Simulation summary

[DFT (PBEsol)] RhPb2 (I4/mcm), (101) surface, 8.8 Å film: mean distance to the closest neighbouring atom = 2.763 Å, vertical distance between the film's topmost and bottommost nuclei = 7.212 Å, minimum atomic pair distance r_min = 2.680 Å
[DFT (PBEsol)] Bi4Sb2S9, two-dimensional structure: mean distance to the closest neighbouring atom = 2.711 Å, thickness between the outermost atoms = 6.621 Å, a-axis lattice constant = 3.945 Å, unit-cell edge length b = 20.55 Å, mean S–neighbor distance (3 nearest neighbors) = 2.768 Å
[DFT (PBE)] Pt2Si3 (P63/mmc), (0001) surface, 18.1 Å film: mean distance to the closest neighbouring atom = 2.460 Å, vertical distance between the film's topmost and bottommost nuclei = 16.15 Å, minimum atomic pair distance r_min = 2.367 Å
[DFT (PBEsol)] rhombohedral Mo2As2O (0001) surface (R-3m, #166), 18.9 Å slab: mean distance to the closest neighbouring atom = 2.102 Å, vertical distance between the film's topmost and bottommost nuclei = 17.40 Å, minimum atomic pair distance r_min = 1.744 Å
[DFT (r2SCAN)] GaSb (110) surface, 13.0 Å slab: mean distance to the closest neighbouring atom = 2.645 Å, vertical distance between the film's topmost and bottommost nuclei = 11.40 Å, minimum atomic pair distance r_min = 2.629 Å
[DFT-LDA] TaSi (P63/mmc), (0001) surface, 4.9 Å film: mean distance to the closest neighbouring atom = 2.499 Å, vertical distance between the film's topmost and bottommost nuclei = 3.139 Å, minimum atomic pair distance r_min = 2.499 Å
[PBE+D3(BJ)] rhombohedral BiScSe2Te (R3m, #160), two-dimensional structure, 1 ML: mean distance to the closest neighbouring atom = 2.835 Å, thickness between the outermost atoms = 6.857 Å, a-axis lattice constant = 4.047 Å
[DFT (PBEsol)] orthorhombic Ta2VC3 (010) surface (Immm, #71), 6.5 Å slab: mean distance to the closest neighbouring atom = 2.099 Å, vertical distance between the film's topmost and bottommost nuclei = 4.499 Å, minimum atomic pair distance r_min = 1.973 Å
[DFT (PBEsol)] monoclinic TaNb3V2C6 (100) surface (C2/m, #12), 13.8 Å slab: mean distance to the closest neighbouring atom = 2.105 Å, vertical distance between the film's topmost and bottommost nuclei = 12.35 Å, minimum atomic pair distance r_min = 1.962 Å
[DFT (PBE)] ScAlN2 (P4/mmm), (110) surface, 8.7 Å film: mean distance to the closest neighbouring atom = 2.079 Å, vertical distance between the film's topmost and bottommost nuclei = 6.593 Å, minimum atomic pair distance r_min = 1.981 Å
[DFT (PBEsol)] AlCu, thin (100)-oriented layer, approx. thickness 9 Å, Pt instead of the outermost Al: mean distance to the closest neighbouring atom = 2.420 Å, thickness between the outermost atoms = 7.373 Å, distance from a substituted site to the nearest host atom in the film = 2.409 Å
[DFT (PBE)] W5Mo (Cmmm), (010) surface, 9.0 Å film: mean distance to the closest neighbouring atom = 2.690 Å, vertical distance between the film's topmost and bottommost nuclei = 6.618 Å, minimum atomic pair distance r_min = 2.677 Å
[DFT (PBEsol)] orthorhombic PbF2 (010) surface, 7.7 Å slab: mean distance to the closest neighbouring atom = 2.325 Å, vertical distance between the film's topmost and bottommost nuclei = 6.187 Å, minimum atomic pair distance r_min = 2.266 Å
[DFT (PBE)] Ta2W (P4/mmm), (110) surface, 9.2 Å film: mean distance to the closest neighbouring atom = 2.737 Å, vertical distance between the film's topmost and bottommost nuclei = 6.780 Å, minimum atomic pair distance r_min = 2.706 Å
[PBE+D3(BJ)] rhombohedral TaS2 (R-3m, #166), two-dimensional structure, number of layers: 4: mean distance to the closest neighbouring atom = 2.466 Å, thickness between the outermost atoms = 20.77 Å, average spacing between adjacent layers = 5.891 Å
[DFT (PBEsol)] tetragonal RuNiGaAl (110) surface (P4mm, #99), 6.3 Å slab: mean distance to the closest neighbouring atom = 2.493 Å, vertical distance between the film's topmost and bottommost nuclei = 4.479 Å, minimum atomic pair distance r_min = 2.408 Å
[DFT (PBE)] orthorhombic MnPBr (100) surface (Pca21, #29), 8.8 Å slab (remark: not the ground state): mean distance to the closest neighbouring atom = 2.297 Å, vertical distance between the film's topmost and bottommost nuclei = 10.60 Å, minimum atomic pair distance r_min = 2.140 Å
[DFT (r2SCAN)] hcp Sr (P63/mmc), (10-10) surface, 14.5 Å film: mean distance to the closest neighbouring atom = 4.223 Å, vertical distance between the film's topmost and bottommost nuclei = 12.24 Å, minimum atomic pair distance r_min = 4.183 Å
[DFT (PBE)] VNi2, thin (010)-oriented layer, approx. thickness 7 Å, Mo instead of the outermost V: mean distance to the closest neighbouring atom = 2.516 Å, thickness between the outermost atoms = 5.360 Å, distance from a substituted site to the nearest host atom in the film = 2.522 Å
[DFT (PBEsol)] monoclinic CoNiSi2 (001) surface (P21, #4), 8.8 Å slab: mean distance to the closest neighbouring atom = 2.296 Å, vertical distance between the film's topmost and bottommost nuclei = 7.387 Å, minimum atomic pair distance r_min = 2.267 Å
[DFT (PBEsol)] AgAl3 (P-6m2), (11-20) surface, 4.3 Å film: mean distance to the closest neighbouring atom = 2.651 Å, vertical distance between the film's topmost and bottommost nuclei = 2.875 Å, minimum atomic pair distance r_min = 2.633 Å
[DFT (PBE)] CaF2, (111) film, about 13 Å thick, with Cl for the outermost F: mean distance to the closest neighbouring atom = 2.445 Å, thickness between the outermost atoms = 12.66 Å, distance from a substituted site to the nearest host atom in the film = 2.717 Å
[DFT (r2SCAN)] chalcostibite CuSbS2 (Pnma), (100) surface, 12.0 Å film: mean distance to the closest neighbouring atom = 2.337 Å, vertical distance between the film's topmost and bottommost nuclei = 10.89 Å, minimum atomic pair distance r_min = 2.181 Å
[DFT (PBEsol)] rhombohedral GeSnPCl (11-20) surface (R3m, #160), 7.8 Å slab: mean distance to the closest neighbouring atom = 2.506 Å, vertical distance between the film's topmost and bottommost nuclei = 6.388 Å, minimum atomic pair distance r_min = 2.411 Å
[DFT (PBEsol)] SrCaPBr, thin (110)-oriented layer, ≈9-Å-thick layer with the outermost Ca substituted by Mg, indices in the ordered crystal's lattice basis: mean distance to the closest neighbouring atom = 2.924 Å, thickness between the outermost atoms = 6.134 Å, distance from a substituted site to the nearest host atom in the film = 2.923 Å
[DFT (PBEsol)] chalcopyrite AgGaSe2 (110) surface, 8.4 Å slab: mean distance to the closest neighbouring atom = 2.422 Å, vertical distance between the film's topmost and bottommost nuclei = 7.365 Å, minimum atomic pair distance r_min = 2.309 Å
[DFT (PBEsol)] monoclinic HfZrO4 (010) surface (P21/m, #11), 3.6 Å slab: mean distance to the closest neighbouring atom = 1.982 Å, vertical distance between the film's topmost and bottommost nuclei = 1.919 Å, minimum atomic pair distance r_min = 1.979 Å
[DFT (PBEsol)] CuPt-ordered In2SbAs (11-20) surface, 6.7 Å slab: mean distance to the closest neighbouring atom = 2.682 Å, vertical distance between the film's topmost and bottommost nuclei = 5.196 Å, minimum atomic pair distance r_min = 2.615 Å
[DFT (PBEsol)] Ta (Im-3m), (110) surface, 13.9 Å film: mean distance to the closest neighbouring atom = 2.789 Å, vertical distance between the film's topmost and bottommost nuclei = 11.40 Å, minimum atomic pair distance r_min = 2.763 Å
[DFT (PBEsol)] CoP, thin (001)-oriented layer, approx. thickness 11 Å, As instead of the outermost P: mean distance to the closest neighbouring atom = 2.193 Å, thickness between the outermost atoms = 10.51 Å, distance from a substituted site to the nearest host atom in the film = 2.351 Å
[DFT (PBEsol)] antifluorite K2PtCl6 (Fm-3m), (110) surface, 6.9 Å film: mean distance to the closest neighbouring atom = 2.509 Å, vertical distance between the film's topmost and bottommost nuclei = 6.447 Å, minimum atomic pair distance r_min = 2.309 Å
[DFT (PBE)] tetragonal YB4 (100) surface (P4/mbm, #127), 7.1 Å slab: mean distance to the closest neighbouring atom = 1.861 Å, vertical distance between the film's topmost and bottommost nuclei = 6.070 Å, minimum atomic pair distance r_min = 1.624 Å